Calculated properties

A neutral Nb antisite on the Cr site (site 2 of 2) in tetragonal NbMoCr<sub>2</sub>N<sub>2</sub> in P4mm (supercell size: 24 atoms, reference: pure elements) was studied in r2SCAN, where its defect formation energy equals 0.03 eV. A neutral Ir antisite on the La site in tetragonal La<sub>2</sub>IrAu<sub>3</sub>Al<sub>4</sub> in P-4m2 (supercell size: 30 atoms, reference: pure elements) was studied in TM (remark: doubtful: it includes the strain energy of another functional's geometry), where its defect formation energy equals 4.59 eV. Within SevenNet-0 (machine-learned potential), a neutral Bi vacancy defect (site 1 of 2) in trigonal InBi<sub>4</sub>Se<sub>7</sub> in P-3m1 (supercell size: 36 atoms, reference: pure elements) (remark: doubtful: it includes the strain energy of another functional's geometry) is found to have a defect formation energy of 1.25 eV. A neutral V vacancy in SrAgVTe3 in P21/m (24-atom cell, from the pure elements) was studied in HSE06 (remark: doubtful: it includes the strain energy of another functional's geometry), where its defect formation energy equals 3.52 eV. Within r2SCAN, a neutral Nb-on-V antisite (site 2 of 3) in NbVC in P3m1 (36-atom cell, from the pure elements) is found to have a defect formation energy of -0.06 eV. A neutral Nb vacancy defect (8-fold site) in tetragonal Nb<sub>3</sub>Ru<sub>4</sub>Cu in I4/mmm (supercell size: 32 atoms, reference: pure elements) was studied in PET-OMAD-S (machine-learned potential), where its defect formation energy equals 2.74 eV. Within HSE06, a neutral Ga vacancy (site 3 of 3) in InGa2AlAs4 in Pmm2 (32-atom cell, from the pure elements) (remark: doubtful: it includes the strain energy of another functional's geometry) is found to have a defect formation energy of 4.29 eV. A neutral Zn vacancy defect (site 3 of 4) in monoclinic MgZn<sub>7</sub>O<sub>8</sub> in C2 (supercell size: 32 atoms, reference: pure elements) was studied in r2SCAN, where its defect formation energy equals 6.18 eV.